Simulation summary

rhombohedral CuNiYZn in R3m, (11-20) surface, 6.2 Å film
functional: PBEsol
density of states within about 0.2 eV of the Fermi energy: 0.515 states/eV per atom

monoclinic Pt<sub>6</sub>Rh<sub>2</sub>Ru in C2/m, (010) surface, 7.7 Å film
functional: HSE06
remark: doubtful: it includes the strain energy of another functional's geometry
surface energy: 2.3 J/m2

orthorhombic As<sub>2</sub>KNaPd in Cmcm
functional: r2SCAN
formation enthalpy: -0.6 eV atom⁻¹

Sr6Te3S2Se in C2
functional: PBEsol
harmonic mean of the directional hole effective masses: 0.416 m₀
mixing enthalpy with respect to C2/m Sr<sub>6</sub>S<sub>5</sub>Se and C2/m Sr<sub>6</sub>Te<sub>5</sub>Se: 35.09 meV/atom

PdTaF6 in C2/m, sheet, 1 layer
functional: PBEsol+DMFT
computed bandgap energy: 2.0 eV

hexagonal PoTi in P6<sub>3</sub>/mmc, (10-10) surface, 9.7 Å film
functional: PBEsol
surface energy: 0.7 J/m2

monoclinic Ge<sub>2</sub>O<sub>6</sub>SnZn in C2/c, (010) surface, 10.2 Å film
functional: vdW-DF-C09
remark: doubtful: it includes the strain energy of another functional's geometry
surface energy: 0.4 J/m2

NaBS2 in R-3c, O substituting for S (2-fold site), 1 in 24
functional: r2SCAN
ΔE<sub>sub</sub>: -3.0 eV

cubic AlGaO<sub>2</sub>Sr<sub>6</sub> in Fm-3m
functional: MACE-MPA-0 (machine-learned potential)
θ<sub>D</sub> from the mean sound velocity: 287.7 K

monoclinic GdS<sub>2</sub> in P2<sub>1</sub>/c, (001) surface, 11.6 Å film
functional: PBEsol
average nearest-neighbor distance ⟨d<sub>NN</sub>⟩: 2.483 angstrom
distance between the top and bottom atomic planes of the slab: 9.971 angstrom
min. internuclear distance: 2.152 angstrom

monoclinic C<sub>5</sub>MoTiZr<sub>3</sub> in Cm, neutral carbon monovacancy (VC) (site 3 of 5), 30-atom cell, from the pure elements
functional: r2SCAN
remark: doubtful: it includes the strain energy of another functional's geometry
E<sub>form</sub>: 0.9 eV

tetragonal Ba<sub>4</sub>InMg in P4/mmm
functional: PET-MAD-S 1.6 (machine-learned potential)
volume per atom: 48 Å³/atom

InGaSbBi in I212121
functional: MACE-MPA-0 (machine-learned potential)
v<sub>t</sub> (polycrystal): 1.632 km s⁻¹
θ<sub>D</sub> from the mean sound velocity: 167.4 K

tetragonal Li<sub>2</sub>RaSe<sub>4</sub>Sn in I-42m
functional: PET-MAD-S 1.6 (machine-learned potential)
modulus of rigidity (Hill average): 14.32 GPa
VRH Young's modulus: 38.03 GPa
elastic modulus C<sub>11</sub>: 57.02 GPa
elastic modulus C<sub>12</sub>: 26.95 GPa
elastic modulus C<sub>13</sub>: 28.84 GPa
elastic modulus C<sub>33</sub>: 48.44 GPa

WIrRh in P21/m, (010) surface, 10.8 Å film
functional: HSE06
computed bandgap energy: 0.0 eV

Ni5Cu3In4 in P2/m, Ge substituting for In (next to 3 Cu and 7 Ni), 1 in 8
functional: HSE06
ΔE<sub>sub</sub>: -0.7 eV

tetragonal CoFeP<sub>2</sub>Pd<sub>2</sub> in P-4m2, substitutional silver impurity at the palladium site (AgPd), 1 in 8
functional: r²SCAN-L
density of states within about 0.4 eV of the Fermi energy: 0.537 states/eV per atom

tetragonal Fe<sub>5</sub>GaTi<sub>4</sub> in P4/mmm, (110) surface, 8.2 Å film
functional: PET-OMat-S (machine-learned potential)
surface energy: 2.3 J/m2

Sr5AgO6 in C2/m
functional: r2SCAN
lattice parameter a: 6.349 angstrom
b lattice parameter: 10.63 angstrom
c-axis length: 6.344 angstrom
volumetric mass density: 5.376 g/cm³
average nearest-neighbor distance ⟨d<sub>NN</sub>⟩: 2.452 angstrom
conventional-cell β: 112.1 degrees

tetragonal Au<sub>2</sub>Pd<sub>5</sub>V in I4/mmm, (100) surface, 7.9 Å film
functional: PBEsol
density of states within about 0.2 eV of the Fermi energy: 0.817 states/eV per atom
spin polarisation in the vicinity of the Fermi level: 32.43 %
highest spin magnetic moment among all atomic sites: 0.661 μB

tetragonal Ge<sub>2</sub>Si<sub>2</sub>TaW in P4/mmm, neutral antisite germanium on the tungsten sublattice (GeW), 24-atom cell, from the pure elements
functional: r²SCAN+SOC
remark: doubtful: it includes the strain energy of another functional's geometry
E<sub>form</sub>: 4.6 eV

tetragonal CdDy<sub>2</sub>Pd<sub>2</sub> in P4/mbm
functional: LDA
density of states within about 0.2 eV of the Fermi energy: 6.843 states/eV per atom
spin polarisation in the vicinity of the Fermi level: -92.53 %
highest spin magnetic moment among all atomic sites: 4.674 μB

In3Ga5P2As6 in P1, neutral P vacancy (site 2 of 2), 32-atom cell, from the pure elements
functional: HSE06
remark: doubtful: it includes the strain energy of another functional's geometry
E<sub>form</sub>: 3.0 eV

tetragonal C<sub>2</sub>CuRb in P4<sub>2</sub>/mmc, neutral rubidium self-interstitial (Rb<sub>i</sub>), 32-atom cell, from the pure elements
functional: r²SCAN+D3(BJ)-ATM
E<sub>form</sub>: 0.1 eV